First-principles data

In2CrVO6 (indium chromium vanadium oxide) (R3, #146) by r²SCAN+U and HSE06 (remark: signs depend on the cell's orientation) => piezoelectric polarisation per unit strain, e11 -0.49 C m⁻², piezoelectric polarisation per unit strain, e14 0.30 C m⁻², piezoelectric polarisation per unit strain, e15 -0.67 C m⁻², piezoelectric polarisation per unit strain, e22 -0.50 C m⁻², piezoelectric polarisation per unit strain, e31 0.14 C m⁻², piezoelectric polarisation per unit strain, e33 1.52 C m⁻²